Q: What does r2SCAN give for MgTaNi4 in F-43m?
A: The Ta 5d partial density of states at the Fermi level per eV per Ta atom is 0.77 and the Ni 3d partial density of states at the Fermi level per eV per Ni atom is 0.83.